Calculations on Ge incorporated on the Ti sublattice in dititanium nitride (Ti₂N) (P4₂/mnm, #136) (chemical potentials bounded by the elemental phases or spontaneous vacancy formation, competing compounds not considered) with RPBE on r²SCAN geometries (remark: not checked against measurements) yield a solution energy (Ti-rich, Ge from bulk Ge) of 3.45 eV and a solution energy (N-rich, Ge from bulk Ge) of 1.67 eV.

With HSE, we obtain for one N atom replacing one O atom in amorphous In-Zn oxide (In:Zn atomic ratio 2:1) (where the host O had one 2.09 Å bond to Zn and three bonds to In of 2.15, 2.17 and 2.21 Å) (remark: a learned potential made the glass; not checked against measurements, and a related check on crystals missed; a single hole may be bound too weakly; one site in one model) a transition level below conduction band (+1/0) of 0.01 eV, a transition level below conduction band (0/-1) of 0.39 eV, a transition level above valence band (+1/0) of 1.80 eV and a transition level above valence band (0/-1) of 1.43 eV.

Calculations on Co(CO)₃(NO)/(2×2)-O/Ru(0001) with a quarter monolayer of hcp-site O (coverage 0.99 × 10¹⁴ cm⁻², molecular state) with r²SCAN+rVV10 yield a shortest bond from adsorbate Co to surface Ru of 2.60 Å, a shortest bond from adsorbate O to surface Ru of 2.18 Å, a shortest bond from adsorbate C to surface Ru of 2.16 Å, a largest change in C-O bond length on adsorption of 0.093 Å, a largest change in Co-C bond length on adsorption of 0.085 Å and a largest change in Co-N bond length on adsorption of -0.011 Å.

With HSE06 on r²SCAN geometries, we obtain for an O atom (bonded to 2 In and 1 Zn; 3.16 Å from the defect) at an O vacancy (charge 0; the missing O was bonded to 2 In and 1 Ga; nearest metals In at 1.7 Å, In at 2.1 Å, Ga at 2.4 Å, Ga at 3.1 Å and Ga at 3.4 Å) in a-InGaZnO₄ obtained at a quenching rate of 270 K ps⁻¹ (remark: such values missed their lab check; a learned potential made the glass; the structure isn't a minimum in HSE06) a quadrupole coupling C_Q of ¹⁷O of 5.83 MHz.

Calculations on the bcc Mo(110) / 4 atomic planes of bcc Ta(110) / bcc W(110) junction (stacking listed from the bottom, up to 2.7% strain, close-packed rows aligned) with r²SCAN (remark: an idealized interface) yield a net Bader charge per area of the lower Mo of -2.3 e/nm², a net Bader charge per area of the Ta of 5.4 e/nm² and a net Bader charge per area of the upper W of -3.1 e/nm².

Calculations on one N atom on pristine 2D SiO₂ (freestanding hexagonal bilayer) (at the landing position) with r²SCAN+rVV10 yield a net spin moment of 3 μB.

Calculations on the reaction MoF5(g) + 5/2 H2(g) → Mo(s) + 5 HF(g) with ωB97M-V with measured sublimation enthalpies (remark: this method missed its lab check) yield a reaction enthalpy at 298 K of -0.63 eV.

With transition-state theory on rev-vdW-DF2//r²SCAN+rVV10, we obtain for HfCl4 adsorbed on a full inhibitor layer of ethanol (bound by EtOH + OH* → C2H5O* + H2O; 5.9 per nm²) on amorphous HfO₂ film surface with an areal OH density of 6.7/nm² (surface cell area 1.19 nm²) (remark: not checked against measurements; one patch of a glass that a learned potential made; with estimated vibrations) a Arrhenius activation energy of molecular desorption (250 °C) of 0.37 eV, a log10 of the rate constant of molecular desorption in s⁻¹ (150 °C) of 12.1 and a log10 of the rate constant of molecular desorption in s⁻¹ (250 °C) of 12.9.

With HSE06 on r²SCAN geometries, we obtain for a Ga atom (bonded to 4 O; 3.66 Å from the defect) at interstitial H (charge -1; as a hydroxyl; nearest metals In at 2.7 Å, In at 2.7 Å, In at 2.7 Å, Ga at 2.8 Å and In at 3.2 Å) in amorphous oxide of In and Ga in the atomic ratio 3:1 (remark: such values missed their lab check; a learned potential made the glass; metals trap two of the electrons, and in HSE06 such forms are almost never as stable as charge +1; includes a lasting rearrangement of the glass) a quadrupole coupling C_Q of ⁷¹Ga of -18.0 MHz.

Calculations on the reaction [C5H9O2]* + Ru(EtCp)2 → EtCp* + [C5H9O2]Ru(EtCp)* (Ru(EtCp)2 = bis(ethylcyclopentadienyl)ruthenium) at a full inhibitor layer of pivalic acid (bound by tBuCOOH → C5H9O2* + ½ H2; 3.9 per nm²), less one molecule per cell, on TiN (100), bare (surface cell area 1.78 nm²) with optB88-vdW//r²SCAN+rVV10 (remark: not checked against measurements; a lower path may exist; a structure isn't fully relaxed; from a constrained structure, not a true saddle) yield a transition-state energy (relative to the separated reactants) of 6.69 eV.

With r²SCAN+rVV10, we obtain for NH2 adsorbed on hydroxylated bixbyite Y2O3(111), with 3.1 bridging OH per nm² (coverage 0.52 per nm², intact) a shortest bond from adsorbate N to surface Y of 2.49 Å and a largest change in N-H bond length on adsorption of -0.006 Å.

Calculations on the gas-phase dissociation AlCl3(SMe2)⁻ (in loosely held pieces) → AlCl2(SMe2)⁻ (as loosely held pieces) + Cl with ωB97M-V//ωB97X-D3(BJ) (remark: not checked against measurements) yield a dissociation energy at 0 K of 4.61 eV.

With r²SCAN+rVV10, we obtain for the reaction 1/2 Cl2(g) → Cl(surface) on initially bare β-Si3N4(10-10), after adsorbing 13.6 Cl per nm² (1.32 nm² cell) (remark: not checked against measurements; a rebuilt layer, which a real surface needn't reach) a mean reaction energy (from zero up to this coverage) of -0.98 eV and a mean reaction energy (from 9.1 per nm² up to this coverage) of 0.50 eV.

With GGA-PBEsol, we obtain for interfacial C at coincident Mo(110)/Ru(0001) (one solute atom per 1.05 nm², with Ru strained 3% and 0.9% to fit a 15:16 surface-cell match at 24.7° rotation) (remark: not checked against measurements; an idealized interface, with no sites tried inside the Ru) a segregation energy from an interstitial site in bulk Mo (negative if bound) (most stable site) of -1.22 eV.

Calculations on CuO(dmap) adsorbed on Cu(111) (dmap: 1-dimethylamino-2-propoxide) with rev-vdW-DF2 yield a shortest bond from adsorbate Cu to surface Cu of 2.53 Å, a shortest bond from adsorbate O to surface Cu of 1.98 Å, a longest C-C bond length within the adsorbate of 1.53 Å, a C-O bond length within the adsorbate of 1.42 Å, a Cu-N bond length within the adsorbate of 1.95 Å and a longest C-N bond length within the adsorbate of 1.50 Å.

Calculations on gas-phase abstraction from AlF₃ by SiCl₃ to form AlF₂ and SiCl₃F with ωB97M-V//ωB97X-D3(BJ) yield a reaction enthalpy at 298 K of -0.5 kJ/mol, a Gibbs energy of reaction at 100 °C and 1 bar of -0.3 kJ/mol, a Gibbs energy of reaction at 200 °C and 1 bar of -0.2 kJ/mol, a Gibbs energy of reaction at 300 °C and 1 bar of -0.1 kJ/mol and a Gibbs energy of reaction at 400 °C and 1 bar of 0.0 kJ/mol.

Calculations on CH₃OH_ads → CH₃O_ads + H_ads on silicon-terminated NbSi₂(101̄2) with RPBE//rev-vdW-DF2 yield an activation barrier from the adsorbed reactant of 0.62 eV and an energy of the transition state relative to the gas-phase reactant of 0.55 eV.

With r²SCAN+rVV10, we obtain for the reaction [C6H5N]H* + Ru(EtCp)2 → [C6H5N]Ru(EtCp)* + EtCpH (Ru(EtCp)2 = bis(ethylcyclopentadienyl)ruthenium) at a full inhibitor layer of aniline (bound by aniline + OH* → C6H6N* + H2O; 4.5 per nm²), less one molecule per cell, on amorphous Al₂O₃ film surface with an areal OH density of 7.2/nm² (surface cell area 1.11 nm²) (remark: not checked against measurements; a higher saddle may lie on the way; crowded by its periodic images; one patch of a glass that a learned potential made; the slab has a lower form) an activation barrier (from the adsorbed state) of 3.94 eV.

With r²SCAN with HSE06 band edges, we obtain for S incorporated on the O sublattice in bromellite (beryllium oxide) (remark: such peaks were too low in GaN) an emission peak if radiative (electron capture at charge +1) of 6.27 eV.

With r²SCAN ΔSCF, we obtain for Au on Ga's site in β-Ga2O3 (C2/m) (charge 0, on the Ga site with 6 O at 1.94 to 2.07 Å, atom: O with 2 Ga at 1.79 to 1.86 Å, 2.5 Å from the defect) (remark: such values missed their lab check) a core-level O 1s binding-energy shift (relative to the same site in the perfect crystal) of -1.15 eV, a core-level O 1s binding-energy shift (relative to the mean over O's sites in the perfect crystal) of -1.37 eV, an initial-state part of the O 1s shift (relative to the same site in the perfect crystal) of -0.96 eV and a final-state (screening) part of the O 1s shift (relative to the same site in the perfect crystal) of -0.19 eV.

Calculations on polar orthorhombic HfO₂ (space group 29) with a cation-site Ti fraction of 6.25% ((111) film with εxx = εyy = +2% in the film plane, one Hf₃₀Ti₂O₆₄ SQS supercell, all polar units switched together via the tetragonal phase) with r²SCAN (remark: the same calculation in r2SCAN+rVV10 missed its lab check; the tetragonal structure is distorted; real films switch at far lower fields) yield an intrinsic coercive field from the path's steepest slope (forward) of 10.3 MV/cm and an intrinsic coercive field from the path's steepest slope (backward) of 15.5 MV/cm.

Calculations on a Zn atom (bonded to 4 O; 4.00 Å from the defect) at an O vacancy (charge 0; the missing O was bonded to 1 Ga and 3 Zn; nearest metals Zn at 1.3 Å, Zn at 1.6 Å, Zn at 1.8 Å, Ga at 2.3 Å and Zn at 3.3 Å) in amorphous oxide of Ga and Zn in the atomic ratio 1:5 with r²SCAN (remark: such values missed their lab check; a learned potential made the glass) yield a quadrupole coupling C_Q of ⁶⁷Zn of -26.2 MHz and a field-gradient asymmetry η of 0.51.

With HSE06 on r²SCAN+rVV10 geometries, we obtain for polar orthorhombic (Pca21) HfO2 with Sc on 6.25% of the cation sites, compensating vacancies on 1.56% of the O sites and uncompensated vacancies on 3.12% of the O sites (stress-free, one quasi-random Hf30Sc2O61 cell, uniform polarization reversal through the tetragonal structure) a computed band gap (at the transition state) of 2.34 eV.

Calculations on an isolated pair of neutral Ar and Co atoms (lowest electronic state found, spin-unrestricted) with scalar-relativistic r²SCAN (remark: spin-contaminated, so the true ground state's may differ) yield a net number of unpaired spins (1.8 Å apart) of 1.